CdWSbO6 (P4_2nm, tetragonal) / r2SCAN+U / electric field gradient Vzz at Cd: -8.73 ×10²¹ V/m² / asymmetry parameter η of the Cd EFG tensor: 0.57 / electric field gradient Vzz at W: -13.8 ×10²¹ V/m² / asymmetry parameter η of the W EFG tensor: 0.48 / electric field gradient Vzz at Sb: -11.2 ×10²¹ V/m² / asymmetry parameter η of the Sb EFG tensor: 0.62
CsAuTl (P2_1/c, monoclinic) / r2SCAN / electric field gradient Vzz at Cs: 2.65 ×10²¹ V/m² / asymmetry parameter η of the Cs EFG tensor: 0.35 / abs(CQ) for Cs: 0.219 MHz / highest nuclear quadrupole resonance frequency of cesium: 0.046 MHz / electric field gradient Vzz at Tl: -17.0 ×10²¹ V/m² / asymmetry parameter η of the Tl EFG tensor: 0.84
Ti2VFe3 (P4/mmm) / r2SCAN / electric field gradient Vzz at Ti: -0.12 ×10²¹ V/m² / asymmetry parameter η of the Ti EFG tensor: 0.00 / abs(CQ) for Ti: 0.697 MHz / highest nuclear quadrupole resonance frequency of titanium: 0.149 MHz / electric field gradient Vzz at V: -0.17 ×10²¹ V/m² / asymmetry parameter η of the V EFG tensor: 0.00
YRhZn3 (P2_1/m, monoclinic) / r2SCAN / electric field gradient Vzz at Y: 5.54 ×10²¹ V/m² / asymmetry parameter η of the Y EFG tensor: 0.86 / electric field gradient Vzz at Rh: -3.11 ×10²¹ V/m² / asymmetry parameter η of the Rh EFG tensor: 0.45
Na3GaSe3 (P21/c) / r2SCAN+rVV10 / electric field gradient Vzz at Ga: 4.65 ×10²¹ V/m² / asymmetry parameter η of the Ga EFG tensor: 0.73 / abs(CQ) for Ga: 19.2 MHz / highest nuclear quadrupole resonance frequency of gallium: 10.4 MHz
Pb2OF2 (P4_2/nmc, tetragonal) / r2SCAN / electric field gradient Vzz at Pb: -49.4 ×10²¹ V/m² / asymmetry parameter η of the Pb EFG tensor: 0.48 / electric field gradient Vzz at O: 2.20 ×10²¹ V/m² / asymmetry parameter η of the O EFG tensor: 0.52 / abs(CQ) for O: 1.36 MHz / highest nuclear quadrupole resonance frequency of oxygen: 0.389 MHz
Ca2Fe2O5 (Pnma, orthorhombic) / r2SCAN+U / electric field gradient Vzz at Ca: 2.91 ×10²¹ V/m² / asymmetry parameter η of the Ca EFG tensor: 0.45 / abs(CQ) for Ca: 2.88 MHz / highest nuclear quadrupole resonance frequency of calcium: 0.603 MHz
Tm2CoGe2 (C2/m, monoclinic) / r2SCAN / electric field gradient Vzz at Co: 4.48 ×10²¹ V/m² / asymmetry parameter η of the Co EFG tensor: 0.62 / abs(CQ) for Co: 45.5 MHz / highest nuclear quadrupole resonance frequency of cobalt: 9.35 MHz
C2H10ClN2O2P (P2_1, monoclinic) / r2SCAN+rVV10 / electric field gradient Vzz at P: -2.01 ×10²¹ V/m² / asymmetry parameter η of the P EFG tensor: 0.30 / electric field gradient Vzz at Cl: 1.22 ×10²¹ V/m² / asymmetry parameter η of the Cl EFG tensor: 0.90 / abs(CQ) for Cl: 2.41 MHz / highest nuclear quadrupole resonance frequency of chlorine: 1.36 MHz
Ca2Pd3AgAl4 (P-4m2, tetragonal) / r2SCAN / electric field gradient Vzz at Ca: 0.87 ×10²¹ V/m² / asymmetry parameter η of the Ca EFG tensor: 0.23 / abs(CQ) for Ca: 0.855 MHz / highest nuclear quadrupole resonance frequency of calcium: 0.182 MHz / electric field gradient Vzz at Ag: 7.65 ×10²¹ V/m² / asymmetry parameter η of the Ag EFG tensor: 0.00
Zr2TiNiPd3As4 (Pm, monoclinic) / r2SCAN / electric field gradient Vzz at Ti: -1.37 ×10²¹ V/m² / asymmetry parameter η of the Ti EFG tensor: 0.28 / abs(CQ) for Ti: 8.16 MHz / highest nuclear quadrupole resonance frequency of titanium: 1.73 MHz / electric field gradient Vzz at Ni: 3.44 ×10²¹ V/m² / asymmetry parameter η of the Ni EFG tensor: 0.31
CaCo2Mn4O12 (P1, triclinic) / r2SCAN+U+rVV10 / electric field gradient Vzz at Ca: -4.33 ×10²¹ V/m² / asymmetry parameter η of the Ca EFG tensor: 0.10 / abs(CQ) for Ca: 4.27 MHz / highest nuclear quadrupole resonance frequency of calcium: 0.914 MHz